Relaxed structures from a DFT study of interstitial Li at the coherent twin boundary on (111) in InP (F-43m); a rotation twin

They can include metastable forms, forms that only their symmetry keeps from distorting, and reference structures, such as a clean host or a free molecule. Many lattices were held, and may come from another functional. Learned potentials proposed many of the starting structures, and made any amorphous part.

A periodic cell with the fault and a point defect at one site (120 In, 1 Li and 120 P atoms, charge +1), relaxed in r2SCAN:
241
Lattice="12.6145 -7.283 0 0 14.566 0 0 0 34.3467" pbc="T T T"
P 8.409 0.002 2.55
P 4.204 7.284 2.55
P 6.312 -3.643 2.563
P 10.513 -3.641 2.566
P -0.001 0.002 2.568
P 4.203 0.001 2.566
P 2.1 3.642 2.566
P 6.301 3.64 2.563
P 10.511 3.645 2.566
P -0.001 7.291 2.563
P 8.41 7.283 2.566
P 2.102 10.927 2.566
In 8.413 -4.856 3.42
In 2.101 -1.212 3.419
In 6.311 -1.213 3.403
In 10.51 -1.208 3.403
In -0.001 2.429 3.419
In 4.2 2.427 3.42
In 8.407 2.426 3.403
In 2.104 6.075 3.403
In 6.302 6.071 3.403
In 10.512 6.071 3.419
In 0 9.717 3.42
In 4.207 9.709 3.403
P 8.418 -4.859 6.005
P 2.102 -1.212 6.005
P 6.319 -1.211 5.982
P 10.505 -1.203 5.983
P 0.001 2.427 6.006
P 4.197 2.424 6.005
P 8.406 2.418 5.982
P 2.11 6.08 5.983
P 6.296 6.072 5.982
P 10.514 6.071 6.006
P 0.001 9.721 6.005
P 4.21 9.701 5.982
In 4.219 -2.434 6.806
In 8.415 -2.428 6.849
In 6.304 1.212 6.849
In 10.512 1.22 6.849
In 8.397 4.849 6.805
In 0.001 4.872 6.806
In 4.201 4.855 6.849
In 2.104 8.503 6.849
In 6.312 8.495 6.849
In 10.517 -6.071 6.871
In 2.099 1.212 6.871
In 0.001 12.145 6.871
P 4.302 -2.482 9.397
P 8.433 -2.439 9.436
P 6.287 1.201 9.436
P 10.513 1.239 9.436
P 4.185 4.843 9.436
P 8.315 4.8 9.397
P 0.002 4.965 9.398
P 2.105 8.522 9.436
P 6.33 8.484 9.436
P 10.553 -6.093 9.475
P 2.064 1.191 9.475
P 0.001 12.184 9.475
In 2.254 -1.301 10.242
In 0.001 2.601 10.242
In 10.362 5.981 10.241
In 8.428 -4.865 10.308
In 6.35 -1.214 10.311
In 10.493 -1.178 10.311
In 4.189 2.418 10.308
In 8.391 2.391 10.311
In 2.125 6.105 10.311
In 6.267 6.069 10.311
In 0.002 9.73 10.308
In 4.227 9.675 10.311
Li -0.001 14.565 11.171
P 2.068 -1.194 12.848
P 0.002 2.385 12.848
P 10.55 6.089 12.847
P 8.409 -4.854 12.876
P 6.304 -1.213 12.879
P 10.516 -1.22 12.879
P 4.21 2.428 12.876
P 8.416 2.431 12.879
P 2.103 6.063 12.879
P 6.315 6.07 12.879
P 0.003 9.706 12.876
P 4.203 9.714 12.879
In 10.516 -3.654 13.731
In 6.307 -3.641 13.743
In 4.196 0.003 13.731
In 8.412 -0.001 13.746
In 2.103 3.629 13.731
In 6.312 3.642 13.742
In 10.523 3.647 13.731
In 0.002 7.279 13.743
In 4.207 7.282 13.746
In 8.422 7.286 13.731
In 2.096 10.931 13.731
In 0.001 -0.001 13.928
P 6.31 -3.643 16.31
P 10.518 -3.642 16.302
P 4.205 -0.006 16.302
P 8.411 -0.001 16.312
P 2.099 3.641 16.302
P 6.308 3.64 16.31
P 10.51 3.643 16.302
P 0.002 7.283 16.311
P 4.206 7.282 16.312
P 8.412 7.277 16.302
P 2.107 10.926 16.302
P 0.001 -0.002 16.434
In 10.478 -6.051 17.203
In 4.208 -2.431 17.177
In 8.412 -2.429 17.171
In 2.138 1.232 17.203
In 6.307 1.212 17.171
In 10.513 1.213 17.171
In 0.001 4.856 17.177
In 4.205 4.854 17.171
In 8.409 4.852 17.177
In 2.104 8.496 17.171
In 6.309 8.495 17.171
In 0.001 12.096 17.203
P 8.411 -2.43 19.741
P 6.306 1.212 19.741
P 10.512 1.214 19.741
P 0 4.855 19.745
P 4.204 4.853 19.741
P 8.409 4.853 19.745
P 2.102 8.496 19.741
P 6.309 8.494 19.741
P 4.207 12.136 19.745
P 2.108 1.215 19.765
P 10.507 8.498 19.765
P 0 12.13 19.765
In 6.309 -1.215 20.604
In 10.511 -1.214 20.604
In 0 2.431 20.612
In 4.213 2.431 20.616
In 8.409 2.424 20.604
In 2.104 6.069 20.604
In 6.305 6.068 20.604
In 10.508 6.065 20.612
In 0 9.7 20.616
In 4.206 9.707 20.604
In 8.402 9.713 20.616
In 2.107 13.348 20.612
P 8.407 -4.855 23.183
P 2.103 -1.215 23.18
P 6.307 -1.215 23.175
P 10.511 -1.214 23.175
P 0 2.428 23.18
P 4.207 2.428 23.183
P 8.409 2.426 23.175
P 2.102 6.069 23.175
P 6.306 6.068 23.175
P 10.511 6.068 23.18
P 0 9.707 23.183
P 4.205 9.71 23.175
In 6.304 -3.641 24.043
In 10.511 -3.641 24.041
In 0 -0.001 24.042
In 4.206 -0.001 24.041
In 8.409 -0.001 24.04
In 2.102 3.642 24.041
In 6.309 3.642 24.043
In 10.51 3.64 24.041
In -0.001 7.279 24.042
In 4.204 7.283 24.04
In 8.408 7.282 24.041
In 2.103 10.923 24.041
P 6.306 -3.641 26.621
P 10.512 -3.641 26.62
P 0 0 26.621
P 4.205 0 26.62
P 8.409 0 26.619
P 2.102 3.642 26.62
P 6.307 3.642 26.621
P 10.511 3.641 26.62
P 0 7.282 26.62
P 4.205 7.283 26.619
P 8.409 7.283 26.62
P 2.102 10.924 26.62
In 8.409 -4.855 27.472
In 2.103 -1.214 27.475
In 6.307 -1.213 27.475
In 10.512 -1.214 27.474
In 0 2.428 27.475
In 4.204 2.428 27.473
In 8.409 2.427 27.475
In 2.103 6.069 27.475
In 6.307 6.069 27.475
In 10.512 6.069 27.475
In 0 9.711 27.472
In 4.205 9.711 27.475
P 8.409 -4.856 30.046
P 12.613 -4.854 30.049
P 2.102 -1.214 30.049
P 6.306 -1.214 30.049
P 10.511 -1.213 30.048
P 4.202 2.427 30.047
P 8.408 2.428 30.049
P 12.613 2.429 30.046
P 2.101 6.07 30.049
P 6.306 6.069 30.049
P 10.51 6.069 30.049
P 4.204 9.711 30.049
In 10.511 -6.069 30.902
In 4.204 -2.428 30.903
In 8.409 -2.428 30.9
In 12.613 -2.427 30.903
In 2.101 1.214 30.902
In 6.305 1.214 30.9
In 10.512 1.215 30.9
In 4.203 4.855 30.9
In 8.408 4.856 30.903
In 12.613 4.856 30.902
In 2.101 8.498 30.9
In 6.307 8.497 30.9
P 10.511 -6.069 33.48
P 4.205 -2.427 33.481
P 8.41 -2.428 33.477
P 12.613 -2.425 33.481
P 2.1 1.214 33.48
P 6.304 1.214 33.477
P 10.512 1.217 33.477
P 4.202 4.854 33.477
P 8.408 4.856 33.481
P 12.613 4.857 33.48
P 2.1 8.5 33.477
P 6.308 8.497 33.477
In 6.309 -3.642 34.329
In 10.512 -3.641 34.332
In -0.001 0.001 34.333
In 4.203 0.001 34.331
In 8.409 0.001 34.32
In 12.613 0.004 34.33
In 2.1 3.642 34.332
In 6.304 3.641 34.329
In 10.511 3.644 34.331
In 4.203 7.284 34.32
In 8.41 7.284 34.332
In 2.101 10.927 34.331

A periodic cell with the fault and a point defect at one site (120 In, 1 Li and 120 P atoms, charge +1), relaxed in r2SCAN:
241
Lattice="12.6145 -7.283 0 0 14.566 0 0 0 34.3467" pbc="T T T"
P 10.501 -3.623 2.549
P 4.234 0.011 2.549
P 10.514 3.622 2.548
P 2.126 3.661 2.549
P 8.394 7.294 2.548
P 2.113 10.905 2.549
P 6.314 -3.638 2.557
P 0.007 0.003 2.59
P 8.416 0.004 2.556
P 6.312 3.644 2.558
P 0.006 7.288 2.557
P 4.211 7.286 2.556
In 8.413 -4.85 3.417
In 2.169 -1.245 3.373
In 6.325 -1.215 3.418
In 10.518 -1.198 3.418
In 4.214 2.433 3.417
In 8.406 2.425 3.418
In 0.007 2.5 3.374
In 10.459 6.038 3.373
In 2.11 6.086 3.418
In 6.303 6.067 3.418
In 0.006 9.711 3.417
In 4.222 9.707 3.418
Li 0.004 0.003 5.148
P 8.393 -4.838 5.992
P 2.089 -1.198 5.991
P 6.305 -1.199 5.993
P 10.514 -1.223 5.993
P 0.007 2.408 5.991
P 4.235 2.445 5.992
P 8.43 2.433 5.993
P 2.115 6.06 5.993
P 6.323 6.083 5.994
P 10.539 6.084 5.991
P 0.007 9.687 5.992
P 4.198 9.716 5.993
In 10.458 -6.031 6.917
In 4.221 -2.43 6.871
In 8.404 -2.415 6.873
In 6.328 1.224 6.873
In 10.518 1.202 6.873
In 2.17 1.252 6.917
In 0.007 4.87 6.871
In 4.225 4.867 6.873
In 8.407 4.853 6.872
In 2.111 8.485 6.873
In 6.301 8.507 6.873
In 0.007 12.072 6.917
P 4.208 -2.423 9.443
P 8.413 -2.423 9.447
P 6.316 1.219 9.447
P 10.519 1.214 9.447
P 0.006 4.856 9.443
P 4.214 4.86 9.447
P 8.419 4.86 9.443
P 2.108 8.497 9.447
P 6.311 8.502 9.447
P 10.513 -6.062 9.474
P 2.114 1.22 9.474
P 0.007 12.135 9.474
In 8.403 -4.844 10.322
In 2.115 -1.214 10.321
In 6.313 -1.207 10.309
In 10.516 -1.213 10.309
In 0.006 2.438 10.32
In 4.224 2.438 10.322
In 8.419 2.43 10.31
In 2.111 6.07 10.309
In 6.314 6.075 10.31
In 10.513 6.069 10.32
In 0.006 9.699 10.322
In 4.208 9.713 10.309
P 8.413 -4.85 12.886
P 2.109 -1.211 12.885
P 6.312 -1.21 12.877
P 10.519 -1.211 12.877
P 0.006 2.432 12.884
P 4.214 2.433 12.886
P 8.416 2.432 12.877
P 2.108 6.072 12.877
P 6.315 6.073 12.877
P 10.517 6.072 12.884
P 0.006 9.711 12.886
P 4.21 9.715 12.877
In 6.31 -3.636 13.743
In 10.516 -3.636 13.743
In 0.006 0.004 13.743
In 4.213 0.004 13.743
In 8.416 0.004 13.737
In 2.11 3.647 13.743
In 6.316 3.647 13.743
In 10.517 3.643 13.743
In 0.006 7.283 13.743
In 4.211 7.287 13.737
In 8.413 7.287 13.743
In 2.109 10.926 13.743
P 6.31 -3.638 16.312
P 10.515 -3.639 16.312
P 0.003 0.003 16.311
P 4.209 0.002 16.312
P 8.413 0.003 16.307
P 2.106 3.644 16.312
P 6.312 3.645 16.312
P 10.515 3.644 16.312
P 0.003 7.284 16.312
P 4.208 7.286 16.307
P 8.413 7.285 16.312
P 2.106 10.927 16.312
In 10.515 -6.067 17.17
In 4.207 -2.425 17.172
In 8.412 -2.424 17.169
In 2.106 1.216 17.17
In 6.311 1.216 17.169
In 10.515 1.215 17.17
In 0.003 4.857 17.172
In 4.209 4.859 17.169
In 8.413 4.858 17.172
In 2.106 8.498 17.169
In 6.309 8.499 17.17
In 0.003 12.14 17.17
P 10.514 -6.067 19.741
P 4.207 -2.426 19.743
P 8.412 -2.425 19.741
P 2.104 1.216 19.741
P 6.31 1.216 19.741
P 10.514 1.215 19.741
P 0.002 4.857 19.743
P 4.207 4.858 19.741
P 8.412 4.857 19.743
P 2.105 8.498 19.741
P 6.309 8.499 19.741
P 0.002 12.14 19.741
In 8.411 -4.853 20.597
In 2.104 -1.212 20.598
In 6.309 -1.212 20.598
In 10.514 -1.212 20.598
In 0.002 2.429 20.598
In 4.207 2.43 20.597
In 8.412 2.429 20.598
In 2.104 6.071 20.598
In 6.309 6.071 20.598
In 10.514 6.071 20.598
In 0.002 9.712 20.597
In 4.206 9.712 20.598
P 8.412 -4.853 23.17
P 2.104 -1.211 23.171
P 6.309 -1.211 23.171
P 10.515 -1.211 23.171
P 0.002 2.43 23.171
P 4.207 2.43 23.17
P 8.412 2.431 23.171
P 2.105 6.072 23.171
P 6.31 6.072 23.171
P 10.515 6.072 23.171
P 0.002 9.714 23.17
P 4.207 9.714 23.171
In 6.31 -3.639 24.03
In 10.514 -3.639 24.03
In 0.002 0.003 24.031
In 4.207 0.003 24.03
In 8.412 0.003 24.029
In 2.105 3.644 24.03
In 6.309 3.644 24.03
In 10.514 3.644 24.03
In 0.002 7.286 24.03
In 4.207 7.286 24.029
In 8.412 7.286 24.03
In 2.104 10.927 24.03
P 6.311 -3.64 26.613
P 10.515 -3.64 26.613
P 0.002 0.002 26.614
P 4.206 0.002 26.613
P 8.412 0.002 26.611
P 2.104 3.643 26.613
P 6.308 3.643 26.613
P 10.514 3.644 26.613
P 0.002 7.287 26.613
P 4.207 7.285 26.611
P 8.412 7.285 26.613
P 2.104 10.927 26.613
In 8.413 -4.854 27.465
In 2.104 -1.211 27.464
In 6.31 -1.212 27.46
In 10.514 -1.211 27.46
In 0.002 2.43 27.464
In 4.206 2.429 27.464
In 8.412 2.43 27.46
In 2.104 6.071 27.46
In 6.309 6.072 27.46
In 10.515 6.072 27.464
In 0.002 9.715 27.464
In 4.207 9.713 27.46
P 8.416 -4.853 30.044
P 2.107 -1.21 30.043
P 6.312 -1.21 30.038
P 10.516 -1.21 30.038
P 0.004 2.432 30.043
P 4.207 2.43 30.044
P 8.414 2.431 30.038
P 2.107 6.073 30.038
P 6.312 6.073 30.038
P 10.516 6.073 30.043
P 0.004 9.717 30.044
P 4.209 9.714 30.038
In 10.519 -6.067 30.895
In 4.211 -2.424 30.888
In 8.414 -2.423 30.888
In 2.105 1.216 30.895
In 6.313 1.218 30.887
In 10.516 1.217 30.887
In 0.005 4.861 30.888
In 4.21 4.86 30.887
In 8.413 4.858 30.888
In 2.107 8.5 30.887
In 6.311 8.501 30.887
In 0.005 12.145 30.895
P 10.517 -6.065 33.481
P 4.213 -2.425 33.469
P 8.412 -2.422 33.468
P 2.108 1.218 33.482
P 6.316 1.219 33.468
P 10.517 1.214 33.468
P 0.005 4.862 33.47
P 4.213 4.861 33.468
P 8.412 4.858 33.469
P 2.108 8.497 33.468
P 6.309 8.502 33.468
P 0.005 12.141 33.481
In 6.314 -3.639 34.323
In 10.515 -3.63 34.314
In 0.005 0.004 34.316
In 4.218 0.002 34.313
In 8.415 0.004 34.323
In 6.311 3.644 34.323
In 10.512 3.64 34.313
In 2.11 3.653 34.313
In 0.005 7.289 34.323
In 4.21 7.287 34.323
In 8.408 7.285 34.313
In 2.113 10.923 34.313

A periodic cell with the fault and a point defect at one site (120 In, 1 Li and 120 P atoms, charge +1), relaxed in r2SCAN:
241
Lattice="12.6145 -7.283 0 0 14.566 0 0 0 34.3467" pbc="T T T"
Li 2.102 1.214 1.694
P 10.487 -3.626 2.566
P 0.02 0.014 2.561
P 4.183 0.014 2.561
P 8.4 0.011 2.568
P 12.609 -0.011 2.568
P 2.101 3.62 2.561
P 10.524 3.645 2.568
P 6.33 3.656 2.567
P 4.209 7.272 2.568
P 8.418 7.294 2.568
P 2.102 10.898 2.567
P 6.293 10.928 2.568
In 6.315 -1.217 3.441
In 10.499 -1.203 3.443
In 8.423 2.435 3.443
In 12.612 2.414 3.443
In 2.102 6.082 3.441
In 6.319 6.079 3.443
In 10.503 6.066 3.441
In 4.206 9.697 3.443
In 8.395 9.718 3.443
In 12.554 -4.818 3.483
In 4.261 2.464 3.484
In 2.101 13.286 3.483
P 8.405 -4.852 6.01
P 12.609 -4.852 6.033
P 6.299 -1.209 6.006
P 10.507 -1.211 6.01
P 4.208 2.431 6.034
P 8.413 2.431 6.01
P 2.102 6.061 6.007
P 6.311 6.072 6.01
P 10.519 6.074 6.006
P -0.001 9.707 6.01
P 4.204 9.707 6.01
P 2.101 13.349 6.033
In 8.405 -2.425 6.877
In 12.608 -2.416 6.887
In 2.102 1.215 6.885
In 6.318 1.215 6.887
In 10.511 1.215 6.883
In 12.608 4.847 6.887
In 4.21 4.867 6.887
In 8.413 4.858 6.878
In 2.102 8.494 6.878
In 6.306 8.497 6.883
In 10.5 8.498 6.887
In 4.21 12.129 6.887
P 4.205 -2.429 9.459
P 8.407 -2.427 9.452
P 12.613 -2.425 9.459
P 2.101 1.214 9.457
P 6.308 1.214 9.459
P 10.511 1.214 9.456
P 4.204 4.858 9.459
P 8.41 4.856 9.452
P 12.612 4.854 9.459
P 2.101 8.495 9.452
P 6.306 8.497 9.456
P 10.509 8.497 9.459
In 8.406 -4.853 10.317
In 12.612 -4.854 10.316
In 6.307 -1.214 10.319
In 10.508 -1.213 10.317
In 4.205 2.429 10.316
In 8.41 2.43 10.317
In 2.101 6.071 10.32
In 6.309 6.07 10.317
In 10.51 6.069 10.319
In -0.001 9.708 10.317
In 4.203 9.709 10.317
In 2.101 13.351 10.316
P 8.409 -4.854 12.885
P 2.102 -1.214 12.885
P 6.307 -1.214 12.887
P 10.511 -1.214 12.885
P -0.001 2.428 12.885
P 4.204 2.428 12.885
P 8.41 2.429 12.885
P 2.102 6.07 12.887
P 6.308 6.069 12.885
P 10.511 6.069 12.887
P 0 9.71 12.885
P 4.204 9.71 12.885
In 6.306 -3.642 13.745
In 10.511 -3.641 13.744
In 0 0.001 13.744
In 4.204 0 13.744
In 8.409 0.001 13.745
In 12.613 0 13.745
In 2.102 3.641 13.744
In 6.307 3.642 13.744
In 10.512 3.641 13.745
In 4.205 7.283 13.745
In 8.409 7.284 13.745
In 2.102 10.924 13.744
P 6.308 -3.642 16.316
P 10.513 -3.642 16.316
P 0.001 0 16.316
P 4.205 -0.001 16.316
P 8.411 0 16.316
P 2.103 3.641 16.316
P 6.308 3.641 16.316
P 10.513 3.641 16.316
P 0 7.282 16.316
P 4.206 7.282 16.316
P 8.41 7.283 16.316
P 2.103 10.924 16.316
In 10.513 -6.07 17.173
In 4.205 -2.428 17.172
In 8.41 -2.428 17.172
In 2.103 1.213 17.173
In 6.308 1.213 17.172
In 10.513 1.213 17.174
In 0.001 4.854 17.172
In 4.206 4.854 17.172
In 8.411 4.855 17.172
In 2.103 8.496 17.172
In 6.308 8.496 17.174
In 0.001 12.138 17.172
P 10.514 -6.069 19.746
P 4.206 -2.427 19.746
P 8.411 -2.427 19.746
P 2.104 1.214 19.747
P 6.308 1.214 19.746
P 10.513 1.214 19.748
P 0.001 4.855 19.746
P 4.206 4.855 19.746
P 8.411 4.856 19.746
P 2.104 8.496 19.746
P 6.308 8.497 19.748
P 0.002 12.139 19.746
In 8.411 -4.855 20.6
In 2.104 -1.214 20.601
In 6.308 -1.214 20.6
In 10.513 -1.214 20.6
In 0.001 2.428 20.601
In 4.206 2.428 20.601
In 8.411 2.428 20.6
In 2.104 6.069 20.6
In 6.309 6.069 20.6
In 10.514 6.069 20.6
In 0.002 9.711 20.6
In 4.205 9.711 20.6
P 8.412 -4.854 23.176
P 2.104 -1.212 23.177
P 6.308 -1.212 23.176
P 10.514 -1.214 23.176
P 0.002 2.429 23.177
P 4.206 2.429 23.177
P 8.411 2.429 23.176
P 2.104 6.069 23.176
P 6.309 6.069 23.176
P 10.515 6.071 23.176
P 0.003 9.712 23.176
P 4.205 9.712 23.176
In 6.309 -3.641 24.03
In 10.515 -3.641 24.034
In 0.002 0.001 24.034
In 4.206 0.001 24.034
In 8.411 0.001 24.03
In 2.104 3.642 24.034
In 6.308 3.642 24.034
In 10.514 3.642 24.03
In 0.002 7.284 24.03
In 4.206 7.284 24.03
In 8.411 7.284 24.03
In 2.104 10.927 24.034
P 6.308 -3.64 26.615
P 10.515 -3.641 26.621
P 0.002 0.001 26.62
P 4.206 0.001 26.62
P 8.411 0.002 26.615
P 2.104 3.643 26.62
P 6.307 3.642 26.621
P 10.514 3.643 26.615
P 0.001 7.284 26.615
P 4.207 7.284 26.615
P 8.411 7.285 26.615
P 2.104 10.928 26.621
In 8.41 -4.854 27.463
In 2.104 -1.211 27.469
In 6.31 -1.213 27.463
In 10.513 -1.212 27.463
In 0.003 2.428 27.469
In 4.205 2.428 27.469
In 8.412 2.429 27.463
In 2.104 6.072 27.463
In 6.31 6.071 27.463
In 10.512 6.07 27.463
In 0.001 9.711 27.463
In 4.207 9.711 27.463
P 8.407 -4.852 30.042
P 6.311 -1.214 30.044
P 10.509 -1.211 30.042
P 8.414 2.431 30.042
P 2.103 6.073 30.044
P 6.312 6.072 30.042
P 10.51 6.069 30.044
P 0.001 9.708 30.043
P 4.206 9.708 30.043
P 2.103 -1.215 30.054
P -0.001 2.43 30.055
P 4.207 2.43 30.054
In 4.211 -2.433 30.887
In 8.412 -2.427 30.897
In 12.613 -2.419 30.887
In 2.103 1.215 30.883
In 6.316 1.214 30.887
In 10.513 1.215 30.897
In 4.209 4.864 30.887
In 8.409 4.856 30.897
In 12.61 4.85 30.887
In 2.103 8.5 30.897
In 6.308 8.498 30.897
In 10.505 8.496 30.887
P 8.41 -2.427 33.478
P 12.596 -2.41 33.469
P 2.102 1.215 33.502
P 6.331 1.223 33.469
P 10.512 1.215 33.477
P 12.61 4.832 33.469
P 4.224 4.873 33.469
P 8.409 4.856 33.478
P 2.102 8.499 33.478
P 6.307 8.498 33.477
P 10.489 8.506 33.469
P 4.21 12.115 33.469
In 6.318 -3.647 34.339
In 10.509 -3.638 34.338
In 4.266 -0.033 34.289
In 8.421 -0.004 34.339
In 6.311 3.645 34.339
In 10.502 3.636 34.339
In 2.103 3.712 34.289
In 12.554 7.249 34.29
In -0.001 7.297 34.339
In 4.206 7.297 34.339
In 8.398 7.279 34.339
In 2.103 10.922 34.339

A periodic cell with the fault and a point defect at one site (120 In, 1 Li and 120 P atoms, charge +1), relaxed in r2SCAN:
241
Lattice="12.6145 -7.283 0 0 14.566 0 0 0 34.3467" pbc="T T T"
P 6.308 -3.64 2.568
P 10.504 -3.639 2.56
P 4.204 -0.001 2.568
P 8.407 -0.004 2.568
P 2.104 3.64 2.568
P 6.303 3.64 2.568
P 10.517 3.644 2.56
P -0.001 7.282 2.565
P 4.204 7.274 2.56
P 8.409 7.282 2.565
P 2.1 10.926 2.568
P 0.001 14.562 2.568
In 12.608 -4.853 3.393
In 2.104 -1.213 3.421
In 6.304 -1.213 3.421
In 10.513 -1.213 3.416
In 4.204 2.424 3.421
In 8.414 2.43 3.393
In 2.099 6.069 3.416
In 6.308 6.069 3.416
In 10.51 6.07 3.416
In -0.001 9.708 3.416
In 4.204 9.703 3.393
In 8.408 9.708 3.416
P 8.402 -4.852 5.996
P 12.567 -4.829 5.977
P 2.114 -1.207 6.014
P 6.294 -1.208 6.013
P 10.504 -1.211 5.996
P 4.203 2.413 6.013
P 8.454 2.454 5.977
P 2.101 6.061 5.996
P 6.306 6.061 5.996
P 10.517 6.072 5.996
P 0.005 9.714 5.997
P 4.204 9.657 5.977
In 2.03 1.255 6.81
In 6.378 1.255 6.809
In 4.204 12.055 6.81
In 8.406 -2.426 6.859
In 12.608 -2.411 6.864
In 10.529 1.21 6.864
In 4.204 4.852 6.859
In 8.414 4.872 6.864
In 2.089 8.483 6.864
In 6.319 8.483 6.864
In 10.493 8.493 6.864
In 0.002 12.14 6.859
Li 4.204 0 8.565
P 4.204 -2.4 9.436
P 8.434 -2.442 9.442
P 2.125 1.2 9.436
P 6.282 1.2 9.436
P 10.502 1.204 9.445
P 12.588 4.841 9.442
P 0.013 4.854 9.445
P 4.204 4.885 9.442
P 8.395 4.854 9.445
P 2.097 8.51 9.445
P 6.311 8.51 9.445
P 10.52 8.487 9.445
In 12.606 -4.851 10.314
In 10.525 -1.22 10.319
In 8.416 2.432 10.314
In 12.601 2.42 10.319
In 2.1 6.085 10.319
In 6.307 6.085 10.319
In 10.497 6.063 10.319
In 4.204 9.703 10.314
In 8.421 9.702 10.319
In 6.368 -1.249 10.358
In 4.204 2.5 10.358
In 2.039 13.317 10.358
P 8.414 -4.856 12.886
P 6.312 -1.215 12.908
P 10.516 -1.215 12.886
P 0.008 2.425 12.88
P 4.205 2.434 12.908
P 8.401 2.425 12.88
P 12.609 2.427 12.886
P 2.102 6.076 12.886
P 6.307 6.076 12.886
P 10.507 6.068 12.886
P 4.205 9.722 12.88
P 2.098 13.351 12.908
In 10.517 -3.643 13.748
In 10.507 3.64 13.748
In 4.204 7.29 13.748
In 4.205 0.002 13.755
In 8.421 0.002 13.757
In 2.096 3.653 13.757
In 6.313 3.654 13.757
In 0 7.285 13.755
In 8.409 7.285 13.755
In 12.602 7.285 13.757
In 2.096 10.916 13.757
In 6.313 10.916 13.757
P 12.613 -7.281 16.323
P 6.308 -3.641 16.323
P 10.515 -3.641 16.316
P 4.205 0.002 16.321
P 8.411 0.002 16.323
P 2.101 3.645 16.323
P 6.308 3.645 16.323
P 10.509 3.642 16.316
P 0 7.285 16.322
P 4.205 7.289 16.316
P 8.41 7.285 16.322
P 2.102 10.925 16.323
In 10.511 -6.066 17.185
In 4.205 -2.427 17.183
In 8.413 -2.427 17.18
In 12.613 -2.425 17.185
In 2.101 1.216 17.183
In 6.308 1.217 17.183
In 10.513 1.217 17.185
In 4.205 4.861 17.18
In 8.411 4.858 17.185
In 12.611 4.856 17.18
In 2.102 8.498 17.185
In 6.307 8.497 17.185
P 8.411 -2.426 19.75
P 4.205 4.859 19.75
P 0 12.141 19.75
P 10.513 -6.066 19.754
P 4.205 -2.425 19.752
P 2.103 1.217 19.752
P 6.308 1.216 19.752
P 10.513 1.217 19.754
P 0 4.858 19.754
P 8.411 4.858 19.754
P 2.103 8.499 19.754
P 6.308 8.499 19.754
In 8.41 -4.852 20.612
In 2.102 -1.212 20.61
In 6.309 -1.212 20.61
In 10.512 -1.211 20.612
In 0 2.43 20.612
In 4.205 2.431 20.61
In 8.41 2.43 20.612
In 2.103 6.071 20.612
In 6.307 6.071 20.612
In 10.513 6.072 20.612
In 0.001 9.714 20.612
In 4.205 9.713 20.612
P 8.41 -4.854 23.182
P 2.103 -1.213 23.181
P 6.308 -1.213 23.181
P 10.512 -1.213 23.182
P 0.001 2.428 23.182
P 4.205 2.429 23.181
P 8.41 2.428 23.182
P 2.103 6.07 23.182
P 6.308 6.07 23.182
P 10.513 6.07 23.182
P 0.001 9.712 23.182
P 4.205 9.712 23.182
In 6.308 -3.641 24.043
In 10.513 -3.641 24.044
In 0.001 0 24.044
In 4.205 0 24.041
In 8.41 0 24.044
In 2.103 3.642 24.043
In 6.307 3.642 24.043
In 10.512 3.642 24.044
In 0 7.283 24.043
In 4.205 7.284 24.043
In 8.41 7.283 24.043
In 2.103 10.925 24.043
P 6.308 -3.642 26.623
P 10.513 -3.642 26.623
P 0.001 0 26.623
P 4.206 0 26.621
P 8.41 0 26.623
P 2.103 3.641 26.623
P 6.308 3.641 26.623
P 10.513 3.641 26.624
P 0.001 7.283 26.623
P 4.206 7.283 26.623
P 8.41 7.283 26.623
P 2.103 10.924 26.623
In 8.411 -4.856 27.475
In 2.104 -1.214 27.475
In 6.308 -1.214 27.475
In 10.513 -1.214 27.475
In 0.001 2.428 27.476
In 4.206 2.427 27.475
In 8.41 2.428 27.476
In 2.103 6.069 27.475
In 6.308 6.069 27.475
In 10.513 6.069 27.475
In 0.001 9.711 27.475
In 4.206 9.711 27.475
P 8.41 -4.857 30.051
P 2.103 -1.214 30.05
P 6.306 -1.214 30.05
P 10.513 -1.215 30.051
P 0 2.427 30.051
P 4.205 2.426 30.05
P 8.409 2.427 30.051
P 2.102 6.069 30.051
P 6.307 6.069 30.051
P 10.511 6.068 30.051
P -0.001 9.71 30.051
P 4.205 9.71 30.051
In 10.513 -6.07 30.903
In 4.205 -2.428 30.903
In 8.409 -2.428 30.899
In 2.103 1.213 30.903
In 6.307 1.213 30.903
In 10.512 1.213 30.903
In 0.001 4.854 30.903
In 4.205 4.854 30.9
In 8.409 4.854 30.903
In 2.102 8.497 30.903
In 6.307 8.497 30.903
In 0.001 12.138 30.9
P 10.513 -6.071 33.482
P 4.204 -2.429 33.482
P 8.408 -2.428 33.478
P 2.102 1.213 33.482
P 6.307 1.213 33.482
P 10.511 1.212 33.482
P 0.001 4.854 33.482
P 4.204 4.853 33.478
P 8.408 4.854 33.482
P 2.102 8.497 33.482
P 6.307 8.497 33.482
P 0 12.138 33.478
In 6.308 -3.641 34.331
In 10.51 -3.641 34.327
In 4.205 -0.001 34.331
In 8.408 -0.003 34.331
In 2.104 3.64 34.331
In 6.305 3.64 34.331
In 10.513 3.641 34.327
In 0 7.282 34.33
In 4.204 7.28 34.326
In 8.409 7.282 34.33
In 2.101 10.925 34.331
In 0.001 14.563 34.331
